Calculated properties

Calculations on RbSc2Cl7 (Cmmm) (-3% biaxial strain in the (001) plane) with r²SCAN+D3(BJ) yield an E_strain of 17.07 meV atom⁻¹ and an average in-plane normal stress (+ tensile, − compressive) of -3.755 GPa.
With PET-MAD-S 1.6+D3(BJ) (machine-learned potential), we obtain for CuLaMgP2 (P3m1, trigonal) (-1.6% biaxial strain parallel to (11-20)) an E_strain of 5.021 meV atom⁻¹ and an average in-plane normal stress (+ tensile, − compressive) of -2.579 GPa.
With LDA, we obtain for ClO2Rb (Cmcm, orthorhombic) (+0.5% biaxial strain parallel to (001)) an E_strain of 0.147 meV atom⁻¹ and an average in-plane normal stress (+ tensile, − compressive) of 0.257 GPa.
Calculations on AuSn2 (Pnnm) (+4.5% biaxial strain in the (010) plane) with rev-vdW-DF2 (remark: doubtful) yield an E_strain of 7.127 meV atom⁻¹.